First-principles data

| Crystal | System | Functional | Remark | Result |
|---|---|---|---|---|
| dissociation of adsorbed SiI<sub>2</sub>CH<sub>3</sub> into adsorbed CH<sub>3</sub> and SiI<sub>2</sub> on Si-terminated C49 TiSi<sub>2</sub>(021) (lattice parameters a < c < b) | - | harmonic transition-state theory on rev-vdW-DF2 | this method missed its lab check on barriers; further bonds break past the saddle | log10 of the forward rate constant in s⁻¹ (200 °C) -2.7; log10 of the forward rate constant in s⁻¹ (300 °C) 0.0; log10 of the forward rate constant in s⁻¹ (400 °C) 1.9 |
| free-standing (010) slab of monoclinic (P21/c) ZrO<sub>2</sub> with 6 cation layers | 3 H<sub>2</sub>O adsorbed on each surface per 27 Å² cell | PBEsol on r²SCAN+rVV10 geometries | the same calculation in r2SCAN+rVV10 missed its lab check | surface energy (mean of both faces, relative to the crystal and free H2O at 0 K) -0.6 J/m²; energy change from the bare film (per H2O taken up, negative if favorable) -1.076 eV |
| neutral aqueous hydrolysis of Si(OSiH<sub>3</sub>)(OH)<sub>2</sub>–OSiH<sub>3</sub> (a cluster mimicking SiO<sub>2</sub>) at the Si–O bond | in pure water, 3 extra waters treated explicitly, associative pathway other than the most favorable one found | r²SCAN-D4/SMD//B3LYP-D4 | this method missed its lab check | Gibbs energy barrier at 25 °C (largest rise from the reactants or any minimum reached first) 77.9 kJ/mol |
| SiO<sub>2</sub> on Si<sub>0.75</sub>Ge<sub>0.25</sub>(110) with the in-plane lattice parameter of the Si<sub>0.75</sub>Ge<sub>0.25</sub> fixed to that of Si | Si dangling bond (backed by three Si, a centre of the Pb family) near the interface, 0.7 Å into the Si0.75Ge0.25 from interface 2, total charge 0, reaction: Si• + H2 → Si-H + H | r²SCAN + transition-state theory with a kT/h prefactor | one path at one site in one model; the released atom ends up bonded, not free; the same calculation in HSE06 missed its lab check | log10 of the zero-point-corrected forward rate per second (at 125 °C) 2.0; log10 of the zero-point-corrected forward rate per second (at 400 °C) 6.7; log10 of the zero-point-corrected reverse rate per second (at 125 °C) 6.7; log10 of the zero-point-corrected reverse rate per second (at 400 °C) 9.5 |